N12-SX predicts that trigonal CsSnSbBr6 (11-20) (space group P312, no. 149) (3.7 Å thick film) has an EA of 3.28 eV. PBEsol gives monoclinic Sn2BiSbSe5 (space group Cm, no. 8) an atomic volume of 28.0 Å³/atom. r2SCAN predicts that trigonal Cs2Y2S3Te (space group P3m1, no. 156) has a theoretical band gap of 1.30 eV. LDA gives a neutral Ge vacancy (V_Ge) (next to 3 Ca and 6 Mg) in trigonal CaMgGe (space group P31m, no. 157) (27-atom host supercell, chemical potentials taken from the elemental phases) (remark: doubtful: it includes the strain energy of another functional's geometry) an energy of formation of 2.77 eV. PBEsol predicts that orthorhombic CoGaGe (space group Pnma, no. 62) has an E_form of -0.24 eV per atom. TM predicts that monoclinic ZrTi3V2C6 (space group C2/m, no. 12) has a mean density of states in a window of roughly ±0.4 eV centred on EF of 0.352 states/eV per atom. OFR2 predicts that an Ag-for-Rh substitution (Ag_Rh) in skutterudite RhP3 (site fraction 1/8) (remark: doubtful: it includes the strain energy of another functional's geometry) has a substitution energy of 3.96 eV. HSE06 gives a neutral Sb-on-In antisite (site 1 of 3) in In5As2Sb3 (space group C2/m) (30-atom cell) a mean density of states in a window of roughly ±0.4 eV centred on EF of 0.420 states/eV per atom. PBEsol gives tetragonal Zr3Ti2Ag (1 1 0) (space group P4/mmm, no. 123) (8.7 Å thick film) a work function of 3.92 eV. r2SCAN+rVV10 predicts that a neutral P vacancy (V_P) in trigonal CsK2ScP2O8 (space group P-3m1, no. 164) (28-site supercell) (remark: doubtful: the cell's symmetry or starting geometry may have kept it from a lower structure) has a theoretical widest band gap in the vicinity of the Fermi level of 1.943 eV and a theoretical HOMO-LUMO energy gap ΔEHL of 0.000 eV. BEEF-vdW gives a (100) film of Co2Pd2Ni5 (about 10 Å thick (on the ordered crystal's own axes), with Pt for the outermost Co) a mean density of states in a window of roughly ±0.2 eV centred on EF of 1.387 states/eV per atom, a spin polarization near the Fermi level of -76.13 % and a largest local spin magnetic moment μ_spin of 1.823 μB. optB86b-vdW gives orthorhombic PtZn3 (1 0 0) (space group Pmmn, no. 59) (8.7 Å thick film) a mean density of states in a window of roughly ±0.2 eV centred on EF of 0.328 states/eV per atom. LDA predicts that tetragonal MoFe2Pt3 (1 1 0) (space group P4/mmm, no. 123) (5.7 Å thick film) has a mean density of states in a window of roughly ±0.2 eV centred on EF of 1.042 states/eV per atom, a spin polarization near the Fermi level of -37.13 % and a largest local spin magnetic moment μ_spin of 3.163 μB. r2SCAN gives a neutral Sr vacancy (V_Sr) in orthorhombic SrAl2S4 (space group Cccm, no. 66) (28-site supercell) an average displacement of first-nearest-neighbor atoms away from the defect site of 0.012 Å and a max. displacement of host atoms of 0.065 Å. r2SCAN gives monoclinic BiIn3S6 (space group P21/m, no. 11) a shortest nearest-neighbor distance of 2.510 Å. SCAN predicts that a neutral In vacancy (V_In) in rhombohedral Mg2InN (space group R-3m, no. 166) (28-site supercell) has a mean density of states in a window of roughly ±0.4 eV centred on EF of 0.249 states/eV per atom.